First-principles data

According to GGA-PBE, Li3B (space group Fm-3m) has a formation energy of 0.36 eV/atom. According to r²SCAN+U, orthorhombic lithium nickel iron fluoride Li2NiFe3F12 (space group Cmm2) has a formation energy of -2.70 eV/atom. According to r²SCAN+U, tetragonal cesium mercury cobalt fluoride CsHgCoF6 (space group I-4m2) has a formation energy of -2.16 eV/atom. According to r²SCAN, orthorhombic lithium ozonide (space group Fdd2) has a formation energy of -0.65 eV/atom.